Simulation summary

| Crystal | Space group | Method | Density of states within about 0.2 eV of the Fermi energy [states/eV per atom] |
|---|---|---|---|
| ordered CuVSe₁.₅S₁.₅ | Pm, #6 | rev-vdW-DF2 | 0.600 |
| Hf₂Pd₃Ag | P4mm, #99 | DFT-LDA | 0.366 |